{"compound": "SiC", "space_group": "P63mc, hexagonal", "system": "(11-20) surface, 4H polytype, 15.4 Å slab, relaxed in the 1×1 cell, cut between atomic planes 1.54 Å apart, with Si and C outermost on both sides", "method": "r²SCAN", "remark": "may be a surface state", "depth of the highest filled level below the vacuum level [eV]": 5.72}
{"compound": "SiO2", "space_group": "P3121", "system": "(10-10) surface, α-quartz structure, 17.0 Å slab, relaxed in the 1×1 cell, a corrugated cut whose sides interlock by 1.15 Å, with O outermost on both sides", "method": "r²SCAN", "remark": "the slab may have begun to change phase, so it may depend on the thickness; may depend on the slab's thickness; may be a surface state", "depth of the highest filled level below the vacuum level (the lower of its 2 distinct values) [eV]": 6.54, "depth of the highest filled level below the vacuum level (the higher of its 2 distinct values) [eV]": 8.21}
{"compound": "AlN", "space_group": "P63mc, hexagonal", "system": "cleavage fracture on a (10-10) plane decorated with Te_N substitutional defects, WZ structure, 1 Te per 4 primitive 2D cells (1.62 per nm²), cell charge q = 0, cut where the layer spacing is 1.79 Å, Al and N outermost on each face, Te on the cleaved face after relaxation", "method": "r²SCAN", "remark": "may depend on the slab's thickness; may be a surface state", "depth of the highest filled level below the vacuum level (of the face with Te) [eV]": 4.17}